First-principles data

amorphous InGaZnO₄ generated with a cooling rate of 270 K/ps, In atom (bonded to 5 O; 3.60 Å from the defect) at an O vacancy (charge +2; the missing O was bonded to 1 In, 1 Ga and 2 Zn; nearest metals In at 2.4 Å, Zn at 2.4 Å, Ga at 2.6 Å, Zn at 3.0 Å and Zn at 3.2 Å); LAK on r2SCAN geometries (remark: such values missed their lab check, which had only other elements; a learned potential made the glass; the sign means little, as η is near 1); ¹¹⁵In C_Q: 205 MHz